Calculated properties

HSE06 run on AlN, N-Sc pair (N_i–Sc_Al), charge state +1, S = 1, approximately Cs symmetry (remark: such values missed their lab check; not corrected for spin contamination; values under 150 MHz may be the supercell's) finished: ZFS parameter D (spin-spin only) = 21226 MHz, magnitude of the zero-field splitting parameter E (spin-spin contribution only) = 15 MHz
rev-vdW-DF2 run on pristine TiN(100), ordered monolayer of the phosphonic acid C6H2F5O3P (R-PO(OH)2 → RPO3H* + ½ H2, R = pentafluorophenyl), 3.74 × 10¹⁴ molecules/cm², 2 per cell finished: mean count of surface attachment bonds = 2 per molecule, average O–Ti bond length (molecule–surface) = 2.09 angstrom
rev-vdW-DF2 run on CH2CH2OH* on PF3-precovered Ir(111), 2.9 PF3 nm⁻², slab cell with a surface area of 1.03 nm² finished: shortest C–Ir bond length between adsorbate and surface = 2.12 angstrom, shortest O–Ir bond length between adsorbate and surface = 2.24 angstrom, length of the C–H bond in the adsorbed state = 1.10 angstrom, C-C bond length of the adsorbed species = 1.51 angstrom, length of the C–O bond in the adsorbed state = 1.47 angstrom, length of the O–H bond in the adsorbed state = 0.98 angstrom
HSE06 on r2SCAN geometries run on a-GaZnO (Ga:Zn = 1:1), O atom (bonded to 2 Ga and 1 Zn; 2.49 Å from the defect) at interstitial H (charge -1; as H on metal; nearest metals Ga at 1.5 Å, Zn at 2.1 Å, Ga at 2.7 Å, Zn at 2.9 Å and Ga at 3.1 Å) (remark: such values missed their lab check; a learned potential made the glass; usually not the lowest form at this charge) finished: nuclear quadrupole coupling constant C_Q of ¹⁷O = 5.31 MHz
optB88-vdW//rev-vdW-DF2 run on the reaction C2H6* → C2H5* + H* on Rh(100) (remark: the same calculation in rev-vdW-DF2 missed its lab check) finished: barrier height from the adsorbed reactant to the transition state = 0.53 eV, energy of the activated complex relative to the reactant in the gas phase = 0.16 eV
r2SCAN+rVV10 run on Y,Cl-codoped polar orthorhombic ZrO2 (Pca2₁) with Y on 6.25% of cation sites and Cl on 3.12% of anion sites, zero pressure, single Zr30Y2O62Cl2 SQS realization, uniform (no nucleation or domain walls) switching through the tetragonal phase finished: average relative displacement of anions and cations on polarization reversal = 0.600 angstrom, effective charge per anion over the polarisation reversal path = -1.86 e
LAK on r2SCAN geometries run on Mg-substituted 4H-SiC (P63mc, 6.25% of Si atoms replaced, dopant density 3.0×10²¹ cm⁻³), periodic supercell, dopant charge state q = 0, k site next to 4 C, undoped r2SCAN cell parameters, site point group 3m, SOC not included (remark: not checked against measurements; another form is close in energy, and other methods may prefer it) finished: energy shift of the lowest minority-spin split CBM level relative to the undoped host = -0.017 eV, spectral weight, lowest split CBM level (minority spin) = 61 %, doping-induced conduction-band-edge shift ΔE_c for the second-lowest split component (minority spin) = 0.340 eV, minority-spin spectral weight of the second-lowest CBM sublevel = 31 %
PBEsol ΔSCF on r2SCAN+rVV10 geometries run on clean Ta(110), C atom (in C6H14NSi; bonded to 3 H and C; one of 4 alike) of reacted SiH3(NiPr2) (split into C6H14NSi (on Ta) and 3 × H (on Ta)), coverage 0.81 × 10¹⁴ cm⁻² (remark: not checked against measurements; other products may be lower; the hole is probably overscreened in this small cell; a charge-transfer final state, so the main line may lie higher) finished: C 1s binding energy shift with respect to C bound to 3 H and another C in gaseous SiH3(NiPr2) (adsorbate-free surface's work function added) = -0.79 eV
r2SCAN+rVV10//rev-vdW-DF2 run on MoCl(ads) → Mo(ads) + Cl(ads) on Mo3Si(110) (Si termination) with 5.9 Si nm⁻² preadsorbed, slab cell with a surface area of 1.35 nm² (remark: this method puts whole depositions too far uphill; the surface itself rearranges; the products may have a lower form, or attract) finished: Δ_rE for separately adsorbed species = 0.53 eV
r2SCAN+rVV10 with HSE06 band edges run on Ge4Se3S (space group #2), Ge-site Ti (Ti_Ge), ordered alloy, Wyckoff site 2i with 1 S and 2 Se neighbors at an average distance of 2.53 Å, chemical potentials of the pure elements (remark: not checked against measurements) finished: formation energy with the Fermi level at midgap = -1.25 eV, stable charge state q at midgap E_F = 0.00 e
harmonic transition-state theory on RPBE//rev-vdW-DF2 run on reaction ScCp2Cl* → ScCp2* + Cl* on Al/Sc-terminated Al3Sc(111) precovered with 10.3 H per nm², slab cell with a surface area of 2.03 nm² (remark: may be too fast, as any rise to the separated fragments isn't counted; the reactant is unbound in this method, so this means little) finished: base-10 logarithm of the forward reaction rate constant in s⁻¹ at 200 °C = 4.4, base-10 logarithm of the forward reaction rate constant in s⁻¹ at 300 °C = 5.8, base-10 logarithm of the forward reaction rate constant in s⁻¹ at 400 °C = 6.8
HSE06 run on CdMg3Te4 (space group #215), B interstitial (B_i), chemically ordered alloy, elemental reservoirs (Δμ_i = 0 for all species) (remark: a lower state may be missing; not checked against measurements) finished: formation energy with the Fermi level at midgap = 4.35 eV, stable charge state q at midgap E_F = 1 e, formation energy at the VBM for charge state +3 = 1.15 eV, formation energy at the VBM for charge state +1 = 2.98 eV, formation energy at the VBM for charge state 0 = 4.73 eV, formation energy at the VBM for charge state -1 = 6.91 eV
transition-state theory on r2SCAN+rVV10 run on SiO2 (amorphous, Si:OH = 6:1, model formula Si36O75H6), reaction Si-OH + H2S → Si-SH + H2O of one molecule with one Si-OH bond, one representative site: d(Si–O) = 1.61 Å, ∠Si–O–H = 120°, attacked Si neighbors 4 O, leaving O neighbors 1 H + 1 Si (remark: not checked against measurements; the glass is a bond-switching model; may be several orders of magnitude too high; no tunnelling or back reaction) finished: log₁₀ k (k in s⁻¹, from the reactant complex, 25 °C) = -21.0, log10 of the number of reactions per bond per second at 25 °C when equilibrated with the gas at 1 bar = -21.5
r2SCAN+rVV10 run on Ru(η5-C5H5)2 on clean NiO (100), intact molecule, surface coverage 0.73 nm^-2 (remark: no Hubbard U) finished: surface deformation energy = 0.05 eV, ΔE_def of the adsorbate = 0.01 eV, interaction energy between the deformed adsorbate and the deformed surface = -0.88 eV, E_ads,nl (nonlocal dispersion part of the adsorption energy) = -0.48 eV
r2SCAN ΔSCF on r2SCAN+rVV10 geometries run on bare zinc-blende ZnS(110), C atom (bonded to 2 O and C) of intact adsorbed acetic acid, coverage 0.82 × 10¹⁴ cm⁻² (remark: not checked against measurements; less sure, as electrons probably drifted into a level that the hole pulls down) finished: C 1s core-level shift (CLS) from the line of C with bonds to 2 O and to C in gas-phase AcOH = -0.87 eV, final-state contribution to the C 1s core-level shift relative to C bonded to 2 O and C in gas-phase AcOH = -2.41 eV
r2SCAN+rVV10 on rev-vdW-DF2 geometries run on bare monoclinic ZrO2(-111) substrate, ordered monolayer of the thiol C4H10S (R-SH → RS* + H*, R = butyl, H* on a surface anion), 4.51 × 10¹⁴ molecules/cm², 2 per cell (remark: this kind of calculation missed its lab check; such changes were mostly too negative; protons moved, so the layer isn't quite the equation's product) finished: WF shift vs. uncoated substrate (flat-band vacuum-level step) = -1.38 eV
r2SCAN run on zinc-blende GaSb (space group F-43m), vacancy of Ga, charge -3, atom: Ga with 4 Sb at 2.63 to 2.68 Å, 4.2 Å from the defect finished: ground-state Bader charge of Ga = 0.28 e, Bader charge difference Δq of Ga (defective minus pristine crystal) = -0.03 e
ωB97M-V//ωB97X-D3(BJ) run on gas-phase formation of MoO(NH2NH)Cl2 and HCl from MoOCl3 and N2H4 by protonolysis finished: Eckart tunnelling correction κ for the highest-energy TS at 100 °C = 1, Eckart tunnelling correction κ for the highest-energy TS at 200 °C = 1, Eckart tunnelling correction κ for the highest-energy TS at 300 °C = 1, Eckart tunnelling correction κ for the highest-energy TS at 400 °C = 1
r2SCAN run on amorphous Ga2O3 (a-Ga2O3), Ga atom (bonded to 5 O; 3.26 Å from the defect) at interstitial H (charge +1; as a hydroxyl; nearest metals Ga at 2.5 Å, Ga at 2.5 Å, Ga at 2.6 Å, Ga at 2.8 Å and Ga at 2.8 Å) (remark: not checked against measurements; a learned potential made the glass; without the cell's charged background, about 0.2 eV higher per unit of positive charge; with the core hole its sign may differ) finished: Ga 1s BE shift (initial state only) vs. mean Ga BE of the defect-free film = -0.03 eV, Ga 1s binding energy shift without final-state effects, relative to the same atom in the absence of the defect = 0.01 eV
r2SCAN ΔSCF run on 4H-SiC (space group #186), Mg-Cl pair (Mg_Si–Cl_C), 4H polytype, charge -1, on the C site with 4 Si at 1.88 to 1.90 Å and the Si site with 4 C at 1.88 to 1.89 Å, atom: Cl with 3 Si at 2.20 to 2.60 Å and 1 Mg at 2.30 Å, part of the defect (remark: such values missed their lab check, which had only other elements) finished: ΔE_B(Cl 2p) relative to Cl_C (q = +3) = -2.09 eV, Cl 2p BE shift due to initial-state effects, relative to the Cl-on-C defect at q = +3 = -2.31 eV, final-state component of the Cl 2p CLS (vs. Cl_C with q = +3) = 0.22 eV
LAK on r2SCAN geometries run on amorphous InGaZnO_x (In/Ga/Zn molar ratio 5/1/6), Zn atom (bonded to 3 O and 1 H; to 4 O without the defect; 1.74 Å from the defect) at an O vacancy holding two H (charge 0; as two H on metals; the missing O was bonded to 4 Zn; nearest metals Zn at 1.9 Å, Zn at 1.9 Å, Zn at 1.9 Å, Zn at 2.2 Å and Ga at 3.5 Å) (remark: such values missed their lab check; a learned potential made the glass) finished: nuclear quadrupole coupling constant C_Q of ⁶⁷Zn = -21.0 MHz
LAK on r2SCAN geometries run on a-InZnO (In:Zn = 1:5), Zn atom (bonded to 4 O; 3.79 Å from the defect) at interstitial H (charge -1; as H on metal; nearest metals Zn at 1.7 Å, Zn at 1.7 Å, Zn at 1.7 Å, Zn at 3.3 Å and Zn at 3.4 Å) (remark: such values missed their lab check; a learned potential made the glass; usually not the lowest form at this charge) finished: nuclear quadrupole coupling constant C_Q of ⁶⁷Zn = 22.4 MHz
PBEsol on HSE06 geometries run on sinoite (Si2N2O), F-Al pair (F_O–Al_Si), charge -1, spin 1/2, about C1 symmetry, nucleus: O with 2 Si at 1.62 to 1.63 Å, 3.9 Å from the atom with the most spin (remark: this charge is never the stable one) finished: ¹⁷O Fermi contact term = -11.0 MHz, ¹⁷O anisotropic hfi parameter (A∥ − a)/2 = -0.67 MHz, eQV_zz/h at the ¹⁷O nucleus = -5.06 MHz, integrated spin magnetization in the atom's Voronoi volume = 0.006 electrons
ωB97M-V/C-PCM//B3LYP-D4 run on the aqueous cleavage of the Si-O bond of Si(OH)3-OSi(NH2)3 (a cluster model of silicon oxynitride) by OH⁻, 3 further explicit waters, etchant at 1 mol/L, associative path (remark: this method missed its lab check) finished: ΔG(separated reactants → reactant complex) at 25 °C = -5.9 kJ/mol, Gibbs free energy of the first transition state (Si-O bond formation) relative to the separated reactants at 25 °C = 50.1 kJ/mol, Gibbs free energy of the intermediate (adduct) relative to the separated reactants at 25 °C = 19.8 kJ/mol, free energy of the second transition state (Si–O bond breaking) relative to the isolated reactants at 25 °C = 36.8 kJ/mol, relative Gibbs energy of the post-reaction complex (25 °C, separated reactants as zero) = -5.6 kJ/mol